DFT results

HfZrCl8 (P-1) by LDA (remark: doubtful: it includes the strain energy of another functional's geometry) => energy of formation -2.02 eV per atom
trigonal ScGe2SbS5 (P3m1, trigonal) by rev-vdW-DF2 => lattice constant a 3.808 Å, lattice constant c 15.31 Å, density 4.080 g/cm³, mean distance to the nearest neighbour 2.627 Å, mean spacing of the layers 15.31 Å